Compound & Symmetry & System & Functional & Remark & Result \\
\hline
trivalent silicon defect bonded to three oxygen atoms near the interface of SiO$_2$ on the polar faces of 4H-SiC & - & 4.6 Å into the amorphous SiO2 from interface 1, the Si face, (0001), of 4H-SiC against SiO2, total charge 0, reaction: Si-H + HF → Si-F + H2 & RPBE + transition-state theory with a kT/h prefactor & one path at one site in one model; not checked against measurements & log10 of the zero-point-corrected forward rate per second (at 125 °C) -5.3; log10 of the zero-point-corrected forward rate per second (at 400 °C) 2.4; log10 of the zero-point-corrected reverse rate per second (at 125 °C) -19.1; log10 of the zero-point-corrected reverse rate per second (at 400 °C) -5.8 \\
anatase-type TiO$_2$ doped with 2 Ti-site Ta and 2 O-site N per 8 formula units & - & minimum-energy configuration among those examined, symmetry P2221, at zero applied stress & r²SCAN+rVV10 & not checked against measurements & shortest lattice constant 3.816 Å; middle lattice constant 3.816 Å; longest lattice constant 9.688 Å; volume per formula unit 35.28 Å³; largest displacement from an ideal site 0.12 Å \\
strontium- and zirconium-codoped wurtzite AlN, with 12.5% and 12.5% of cation sites occupied, respectively & - & zero pressure, one Al$_{36}$Sr$_6$Zr$_6$N$_{48}$ SQS & r²SCAN & - & longitudinal sound speed along c at open circuit 8.37 km/s \\
a-InGaZnO$_4$ cooled at a rate of 3 × 10¹² K/s & - & In atom (bonded to 6 O; 4.00 Å from the defect) at an O vacancy (charge +2; the missing O was bonded to 2 In and 1 Ga; nearest metals In at 2.5 Å, In at 2.6 Å, Ga at 2.6 Å, Ga at 3.2 Å and Zn at 3.2 Å) & LAK on r²SCAN geometries & such values missed their lab check, which had only other elements; a learned potential made the glass & quadrupole coupling C_Q of ¹¹⁵In 249 MHz \\
amorphous MoO3 with 4.1 OH per nm² (a model of molybdenum's native oxide) & - & reaction O-H* + Ru(tmm)(CO)3 → O-Ru(CO)3(tmm·H)* (Ru(tmm)(CO)3 = tricarbonyl(trimethylenemethane)ruthenium) at a full inhibitor layer of 3-hexyne (bound by hexyne + H* → C6H11*; 2.7 per nm²), less one molecule per cell,, 1.46 nm² cell, gas at 10 Pa & transition-state theory on rev-vdW-DF2//r²SCAN+rVV10 & not checked against measurements; a surface atom is drawn up, over an unknown barrier; an unconfirmed saddle; one patch of a glass that a learned potential made; with estimated vibrations & Arrhenius activation energy of the reaction from the adsorbed state (250 °C) 1.57 eV; log10 of the rate constant of the reaction from the adsorbed state in s⁻¹ (250 °C) -2.5; log10 of the reverse rate constant in s⁻¹ (250 °C) 1.9; log10 of the forward rate per site in s⁻¹, ignoring the reverse reaction (250 °C) -10.1 \\
β-Si$_3$N$_4$(0001) with 6.0 NH$_2$/nm² and 6.0 NH/nm² & - & band of the antisymmetric C-H stretch of CH3 bonded to N (2 modes per cell) at the reacting site after the step N-H* + SiMe2(NMe2)2 → N-SiMe2(NMe2)* + HNMe2, A$_{cell}$ = 1.5 nm² & GGA-PBEsol & such values missed their lab check in r2SCAN+rVV10; the product may have lower forms & harmonic wavenumber (intensity-weighted mean) 3022 cm-1 \\
an isolated pair of neutral P and K atoms & - & lowest electronic state found, head-on collision, by centre-of-mass energy & scalar-relativistic PBE0 & not checked against measurements & distance of closest approach (at 1000 eV) 0.4371 Å; distance of closest approach (at 3000 eV) 0.276 Å \\
initially bare RuAl(110), after adsorbing 1.0 N per nm² & - & reaction N(g) → N(surface), 1.00 nm² cell & rev-vdW-DF2//r²SCAN+rVV10 & r2SCAN+rVV10 missed its lab check; r2SCAN+rVV10's magnetism here may be an artefact & mean reaction energy (from zero up to this coverage) -6.02 eV \\
α-cristobalite SiO2(101) with 4.9 single silanols per nm² & - & reaction O-H* + RuCp2 → O-Ru(C5H5)* + CpH (first ligand exchange), 1.63 nm² cell & transition-state theory on r²SCAN+rVV10 & this method missed its lab check on barriers; the products lie above the transition state & log10 of the rate constant of crossing the barrier in s⁻¹ (from the adsorbed state, 100 °C) -11.8; log10 of the rate constant of crossing the barrier in s⁻¹ (from the adsorbed state, 200 °C) -6.7; log10 of the rate constant of crossing the barrier in s⁻¹ (from the adsorbed state, 300 °C) -3.3; log10 of the rate constant of crossing the barrier in s⁻¹ (from the adsorbed state, 400 °C) -1.0 \\
gas-phase dissociative electron attachment e⁻ + Cu(OH)(Me-amd) → Cu(Me-amd) + OH⁻ & - & Me-amd: N,N'-dimethylacetamidinato & r²SCAN-D4//ωB97X-D3(BJ) & not checked against measurements & thermochemical threshold energy at 0 K 1.97 eV \\
lone strontium atom on a free-standing one-layer 1T-SnS$_2$ membrane with two S vacancies, one in each face and as near each other as possible & - & where the atom settles on the sheet & r²SCAN+rVV10 & this method missed its lab check & distance from the sheet's mid-plane 3.39 Å \\
fluorinated rutile SnO$_2$(110) surface with F coverage of 9.3 nm⁻² & - & reaction Sn* + F* + H2(g) → SnH* + HF(g) at a top Sn atom (originally bonded to 5 O and 1 F), A = 1.29 nm² per surface cell & r²SCAN+rVV10 & not checked against measurements; a state may be metastable; sensitive to the slab's thickness & reaction energy of the ligand's uptake 0.49 eV \\
indium antimonide (InSb) & F$\bar{4}$3m & embedded four-layer slab with hexagonal stacking on (111), for the pair of bounding faces & LDA on r²SCAN geometries & not checked against measurements & fault energy 76.2 mJ/m² \\
rutile-type TiO$_2$(110) slab with 0.9 HBr per nm² adsorbed on its originally bare surface & - & reaction HBr(g) → HBr(surface, split or whole), A = 1.15 nm² per surface cell & rev-vdW-DF2//r²SCAN+rVV10 & not checked against measurements; sensitive to the slab's thickness & mean reaction energy (from zero up to this coverage) -1.38 eV \\
tetragonal (P42/nmc) Hf0.5Zr0.5O2 & - & clamped to the polar phase's (111) plane at -2% biaxial strain, in its own lowest orientation, one quasi-random Hf16Zr16O64 cell & r²SCAN+rVV10 & the tetragonal cell is distorted, and is tetragonal only on average & volume per cation site 34.24 Å³; mean in-plane stress (positive if tensile) 2.3 GPa \\
gaseous Ge(OH)(OiPr) & - & name: hydroxo(isopropoxo)germanium & binary-encounter-Bethe (BEB) theory on Hartree-Fock orbitals with an ωB97M-V threshold & not checked against measurements & electron-impact ionization rate coefficient (Maxwellian electrons, kT = 2 eV) 2.3e-16 m³/s; electron-impact ionization rate coefficient (Maxwellian electrons, kT = 3 eV) 2.1e-15 m³/s; electron-impact ionization rate coefficient (Maxwellian electrons, kT = 5 eV) 1.5e-14 m³/s; electron-impact ionization rate coefficient (Maxwellian electrons, kT = 10 eV) 8.6e-14 m³/s \\
extra H atom at an interstitial site near the amorphous HfO$_2$/amorphous Al$_2$O$_3$ interface & - & on the a-Al$_2$O$_3$ side, 0.8 Å from interface 2, bonds: 1 O at charge +1, 2 Hf at charge -1 & HSE & one site in one model; not converged with the cell's size; its depth differs with its charge; this method missed its lab check & transition level above valence band of amorphous HfO2 (+1/-1) 3.34 eV; transition level below conduction band of amorphous HfO2 (+1/-1) 2.22 eV; transition level above valence band of amorphous Al2O3 (+1/-1) 3.12 eV; transition level below conduction band of amorphous Al2O3 (+1/-1) 2.31 eV \\
non-crystalline Al$_2$O$_3$ with 7.2 F atoms per square nanometre & - & reaction Al* + F* + Hacac(g) → Al(acac)* + HF(g) at a top Al atom (originally bonded to 2 O and 2 F), A = 1.11 nm² per surface cell & ωB97M-V//r²SCAN+rVV10 & not checked against measurements; one patch of a glass that a learned potential made; the surface is metastable, as it has a lower form & reaction energy of the ligand's uptake -0.84 eV \\
Cr-doped wurtzite AlN with Cr on 50% of cation sites & - & zero pressure, one Al$_{24}$Cr$_{24}$N$_{48}$ SQS & GGA-PBEsol & not checked against measurements; an electronic state is unsure & lattice constant a 3.139 Å; lattice constant c 4.960 Å \\
single Zn-for-Co substitution 4.3 Å under the mixed Co–Si termination of CoSi(100) & - & - & BEEF-vdW on rescaled rev-vdW-DF2 geometries & the same calculation in rev-vdW-DF2 missed its lab check on pure metals; the clean slab may be magnetic & substitution energy (Zn taken from solid Zn, Co returned to ferromagnetic solid Co) 2.09 eV \\
Aurivillius-phase strontium bismuth tantalate & Cmc2$_1$ & Sr-site Ca & r²SCAN & this charge state isn't settled & Bader charge of the Ca atom (defect charge +2) 1.63 e \\
an isolated pair of neutral Mn and Ru atoms & - & lowest electronic state found, spin-unrestricted & scalar-relativistic r²SCAN & - & net number of unpaired spins (1.2 Å apart) 3; net number of unpaired spins (1.3 Å apart) 3; net number of unpaired spins (1.4 Å apart) 1; net number of unpaired spins (1.5 Å apart) 1; net number of unpaired spins (1.6 Å apart) 3 \\
the reaction Ni(tmeda)* → Ni(CH3N(CH2)CH2CH2N(CH3)CH3)* + H* on Ni/Si-terminated NiSi(111) & - & tmeda: tetramethylethylenediamine & RPBE//rev-vdW-DF2 & this method puts whole depositions too far uphill & reaction energy (each species adsorbed separately) -0.43 eV \\
adsorbate-free monoclinic HfO$_2$($\bar{1}$11) & - & one impact of a neutral 25 eV H atom, incident along the normal, aimed at a point 0.1 Å from the highest Hf atom, on a line that passes 1.69 Å from O at the top and 0.10 Å from Hf 0.9 Å below the top, slab at 0 K & PBEsol molecular dynamics & not checked against measurements; one trajectory, not a mean & number of the slab's bonds left broken 0.00 \\
W(110) (clean surface) & - & Hf atom (bonded to 3 N and 5 C) of intact adsorbed HfCp(NMe2)3, adsorbed at a surface density of 0.88 × 10¹⁴ per cm² & PBEsol ΔSCF on r²SCAN+rVV10 geometries & its lab check passed, but had no case like this; its calibration, in a metal, may not carry over; less sure for a transition metal in a compound & core-level Hf 4f7/2 binding energy (from the Fermi level, calibrated to one measured line) 15.49 eV \\
the gas-phase ion-pair formation e⁻ + SeO2Cl → SeOCl⁺ + O⁻ + e⁻ & - & - & PBE0-D3(BJ)//ωB97X-D3(BJ) & not checked against measurements & thermochemical threshold energy at 0 K 10.65 eV \\
Si & Fd-3m & ordered alloy with O on 1 of 16 Si sites, neutral Si15O cell of symmetry Imm2, in shear on (111) along [11-2], other stresses relaxed & r²SCAN & the cell distorts with no load, and only one orientation of that was followed & distance between the Si-Si neighbours that the load stretches most (at 17.5% shear strain) 2.349 Å; distance between the Si-Si neighbours that the load stretches most (at 21% shear strain) 2.360 Å; distance between the Si-Si neighbours that the load stretches most (at 24.5% shear strain) 2.371 Å; distance between the Si-Si neighbours that the load stretches most (at 28% shear strain) 2.381 Å; distance between the Si-Si neighbours that the load stretches most (at 31.5% shear strain) 2.392 Å; distance between the Si-Si neighbours that the load stretches most (at 35% shear strain) 2.403 Å \\
amorphous AlF$_3$ & - & reaction Al(acac)2* + F* → Al vacancy + AlF(acac)2(g) at a top Al atom (originally bonded to 5 F), A = 1.39 nm² per surface cell & rev-vdW-DF2//r²SCAN+rVV10 & not checked against measurements; crowded by its periodic images; one site of one small amorphous model & desorption energy of the etch product 3.69 eV \\
dissociation of SiI$_3$N(C(CH$_3$)(NCH$_3$))(CH$_3$)* into SiI$_2$N(C(CH$_3$)(NCH$_3$))(CH$_3$)* and I* on the Si-terminated (011) surface of MnP-type RhSi (axes b < a < c) & - & - & harmonic transition-state theory on RPBE//rev-vdW-DF2 & a lower, chelated state may have been missed; the reactant is unbound in this method, so this means little & log10 of the forward rate constant in s⁻¹ (200 °C) 12.2; log10 of the forward rate constant in s⁻¹ (300 °C) 12.2; log10 of the forward rate constant in s⁻¹ (400 °C) 12.2 \\
amorphous In-Ga-Zn oxide (In:Ga:Zn = 2:1:1) & - & O atom (of a hydroxyl; neighbours Zn at 2.02 Å (which has 4 O), Zn at 2.09 Å (5 O), In at 2.17 Å (6 O); H at 0.996 Å; 1.0 Å from the defect) at interstitial H (charge +1; as a hydroxyl; nearest metals Zn at 2.4 Å, In at 2.6 Å, Zn at 2.6 Å, Ga at 2.7 Å and In at 2.8 Å) & HSE06 ΔSCF on r²SCAN geometries & a learned potential made the glass; includes a lasting rearrangement of the glass; without the cell's charged background, about 0.2 eV higher per unit of positive charge & core-level O 1s binding-energy shift (relative to its element's mean in the defect-free film) 1.04 eV \\
an isolated pair of neutral Mg and Br atoms & - & lowest electronic state found & scalar-relativistic r²SCAN & the basis may hold a barely bound electron too tightly & highest occupied orbital energy (0.6 Å apart) -0.98 eV \\
O diffusion along the coincidence interface of Cu(111) with Ta-terminated WC-type TaN(0001) & - & 4:3 coincidence cell, rotation angle 30°, TaN strained by -0.6% and -0.6% & RPBE & the same calculation in r2SCAN missed its lab check; an idealized interface & activation energy including any defect formation (along [-101]) 1.34 eV; activation energy including any defect formation (along [1-21]) 1.34 eV; activation energy in the easiest direction minus the bulk's 0.87 eV; activation energy in the easiest direction minus the bulk's, plus the segregation energy -1.85 eV \\